DFT results

Q: What does PBEsol give for NiBr3 (space group R-3c)?
A: The density is 5.583 g/cm³, the mean distance to the nearest neighbour is 2.419 Å, the lattice constant a is 6.115 Å, the lattice constant c is 16.44 Å and the mean distance from the Br site to its 2 nearest neighbours is 2.419 Å.

Q: What does HSE06 give for PbMg2Se2Te (space group Immm) (+2.25% uniaxial strain along [001], other dimensions held)?
A: The calculated smallest direct gap is 1.698 eV, the hole mass (harmonic mean over directions) is 0.146 m_e, the energy relative to the unstrained cell is 4.062 meV/atom and the uniaxial stress, positive in tension is 2.212 GPa.

Q: What does PBEsol give for SnCd6Se5Te2 (space group R3m, no. 160) (remark: doubtful: the gap is so narrow that the bands may be inverted)?
A: The mean electron effective mass is 0.08 electron masses.

Task: estimate the HSE06 result for SnPtS3Te (space group P3m1, no. 156).
Answer: calculated band gap 0.00 eV